Compound	Symmetry	Functional	Static dielectric constant
Sm3TaO7	Ama2	r²SCAN	28.0
Na7Lu3Ti2O12	P2, #3	HSE06	18.5
CsSnF3	R3m, #160	r²SCAN	14.1
Sc2O2Se	P63/mmc	r²SCAN	17.4